DFT results

Within rev-vdW-DF2, cyclo[C(CH(CH3)2)CH(O)CHC(CH2)CHCH](ads) + O(ads) → cyclo[C(C(CH3)2)CH(O)CHC(CH2)CHCH](ads) + OH(ads) on Ru(0001) is found to have a TS C···H distance (bond cleavage) of 1.49 Å, a r(H···O) of the newly forming bond in the transition structure of 1.10 Å, a magnitude of the TS imaginary frequency with the slab atoms held fixed of 754 cm⁻¹, a net Bader charge on the adsorbate in the activated complex of -1.48 e and a ZPVE correction to the forward barrier height of -0.13 eV.